First-principles data

Co2TiGe (P63/mmc) by r2SCAN => n(Ge 4p) per atom summed over filled states 3.2, centre of gravity of the occupied Ge 4p states with respect to the Fermi energy -3.96 eV
NdAgPb (P63mc) by r2SCAN => n(Pb 6p) per atom summed over filled states 3.2, centre of gravity of the occupied Pb 6p states with respect to the Fermi energy -2.25 eV
Ag3Fe(AsO4)2 (C2/m) by r2SCAN+U => n(Ag 4d) per atom summed over filled states 9.9, barycentre of the filled part of the Ag 4d band referenced to the valence band edge Ev -1.79 eV, n(Fe 3d) per atom summed over filled states 5.6, barycentre of the filled part of the Fe 3d band referenced to the valence band edge Ev -6.74 eV, n(As 4s) per atom summed over filled states 0.5, barycentre of the filled part of the As 4s band referenced to the valence band edge Ev -9.75 eV
Pa2PuO7 (R-3m) by r2SCAN => n(Pa 6d) per atom summed over filled states 1.5, barycentre of the filled part of the Pa 6d band referenced to the valence band edge Ev -3.85 eV, n(Pa 5f) per atom summed over filled states 1.4, barycentre of the filled part of the Pa 5f band referenced to the valence band edge Ev -2.35 eV, n(Pu 6d) per atom summed over filled states 1.3, barycentre of the filled part of the Pu 6d band referenced to the valence band edge Ev -4.04 eV
K5BaH7 (Cmcm) by r2SCAN => n(K 3p) per atom summed over filled states 6.0, barycentre of the filled part of the K 3p band referenced to the valence band edge Ev -12.84 eV, n(Ba 5p) per atom summed over filled states 6.0, barycentre of the filled part of the Ba 5p band referenced to the valence band edge Ev -11.68 eV, n(H 1s) per atom summed over filled states 1.6, barycentre of the filled part of the H 1s band referenced to the valence band edge Ev -0.41 eV
Hf2Ni3CuIn2 (P3m1) by r2SCAN => n(In 5s) per atom summed over filled states 1.2, centre of gravity of the occupied In 5s states with respect to the Fermi energy -6.60 eV, n(In 5p) per atom summed over filled states 2.6, centre of gravity of the occupied In 5p states with respect to the Fermi energy -3.17 eV
La4RuCl5 (C2/m) by r2SCAN+rVV10 => n(Cl 3p) per atom summed over filled states 5.4, centre of gravity of the occupied Cl 3p states with respect to the Fermi energy -6.17 eV
K2C3O3N3H (Cmcm) by r2SCAN => n(N 2p) per atom summed over filled states 3.9, barycentre of the filled part of the N 2p band referenced to the valence band edge Ev -3.73 eV, n(H 1s) per atom summed over filled states 0.5, barycentre of the filled part of the H 1s band referenced to the valence band edge Ev -8.10 eV